DFT results

Lu-Y-Fe-Co compound LuY₂Fe₃Co₆ (#166)
functional: r²SCAN
remark: doubtful: the cell and its end members may not have kept one structure
energy of mixing from LuY2Fe9 and LuY2Co9 in the R-3m structure: -62.98 meV/atom